According to r2SCAN, the neutral Zn self-interstitial in Sr$_{2}$CuZn$_{2}$Sb$_{3}$ (No. 194) (48 atoms per supercell) has a largest shift of a host atom of 0.033 Å.